Cu4Au in Immm was studied in DFT (r2SCAN), where its electrons per atom (filled shells, Cu 3d) equals 9.8, its band centre from the Fermi level (filled shells, Cu 3d) equals -2.84 eV, its electrons per atom (filled shells, Au 5d) equals 9.7 and its band centre from the Fermi level (filled shells, Au 5d) equals -5.09 eV.
CrMnGaC in P63mc was studied in DFT (r2SCAN), where its electrons per atom (filled shells, Ga 4p) equals 2.3, its band centre from the Fermi level (filled shells, Ga 4p) equals -3.68 eV, its electrons per atom (filled shells, C 2p) equals 3.3 and its band centre from the Fermi level (filled shells, C 2p) equals -4.93 eV.
Ag5Au5Ga2 in C2/m was studied in DFT (r2SCAN), where its electrons per atom (filled shells, Ga 4p) equals 2.5 and its band centre from the Fermi level (filled shells, Ga 4p) equals -4.01 eV.
Within r²SCAN+rVV10, Tl6SeBr2Cl2 in C2/m is found to have an electrons per atom (filled shells, Tl 6s) of 1.8, a band centre from the valence band top (filled shells, Tl 6s) of -4.51 eV, an electrons per atom (filled shells, Tl 6p) of 1.0, an electrons per atom (filled shells, Se 4p) of 4.5, a band centre from the valence band top (filled shells, Se 4p) of -1.58 eV and an electrons per atom (filled shells, Br 4p) of 5.3.